Calculated properties

According to r²SCAN, Pt2Rh in P-3m1 has a calculated band gap including spin-orbit coupling of 0.00 eV.
According to r2SCAN+rVV10, Pt3S16Ta4 in C2/m has a calculated band gap including spin-orbit coupling of 0.00 eV.